CAM-B3LYP+SOC run on BaCa3O4 [P4/mmm] finished: incompressibility = 96 GPa
DFT (PBEsol) run on La3BiAs2 [Immm] finished: calculated band gap = 0.00 eV
PET-OMat-S+D3(BJ) (machine-learned potential) run on vacancy-ordered double perovskite Cs2ZrBr6 [Fm-3m] (remark: without LO-TO splitting) finished: highest optical phonon frequency at Γ = 218 1/cm
DFT (PBEsol) run on HfO2 [P42/nmc], -1.2% biaxial strain in the (100) plane (remark: without LO-TO splitting) finished: highest optical phonon frequency at Γ = 669 1/cm [experiment: unstrained HfO2 (monoclinic, P21/c): highest zone-centre phonon 774 cm⁻¹ (highest Raman-active mode, Raman spectroscopy)]
DFT (PBEsol) run on MgHfPd2 [Fm-3m], +2% biaxial strain in the (111) plane finished: calculated band gap = 0.00 eV
PBEsol+DMFT run on Sc3Co2Ga [P4/mmm], -1.2% uniaxial strain along [001] finished: highest long-lived on-site d-electron moment in the paramagnetic (PM) phase = 0.363 μ_B, largest instantaneous d-shell moment m_inst = 1.461 μ_B, quasiparticle mass enhancement factor m*/mb = 1.559
HSE06 hybrid DFT run on LaSc2Al3 [P4/mmm] finished: formation energy = -0.47 eV/atom
DFT (PBEsol) run on Ti5TaAu2 [P-4m2] finished: density of states within about 0.2 eV of the Fermi energy = 0.779 states/eV per atom, Hill-averaged shear modulus GH = 89.53 GPa, Young's modulus (Voigt–Reuss–Hill average) = 227.5 GPa, elastic modulus C11 = 313.3 GPa, elastic modulus C12 = 88.97 GPa, elastic modulus C13 = 90.37 GPa
OFR2 run on Pt6SnPb5 [R32], -1.5% biaxial strain in the (0001) plane finished: density of states within about 0.4 eV of the Fermi energy = 0.443 states/eV per atom, elastic strain energy = 6.666 meV per atom, average in-plane stress (tensile positive) = -3.232 GPa
r2SCAN meta-GGA run on Cd3Hg2S2Te3 [Imm2] finished: formation energy = -0.47 eV/atom
evGW@r²SCAN run on SiSSe [Ima2], at 8 GPa finished: calculated band gap = 3.21 eV
SCAN run on K2Mg2PAs [P4mm] finished: calculated band gap = 1.98 eV